DFT results

Q: What does r2SCAN on r2SCAN+rVV10 geometries give for an O atom (bonded to Ru, and to Hf of the surface) of intact adsorbed RuO4 on hydroxylated monoclinic HfO2 (001) facet with 7.6 μ-OH groups per nm² (coverage 0.95 per nm²)?
A: The net Bader charge of the oxygen atom in the ground state is -0.70 e.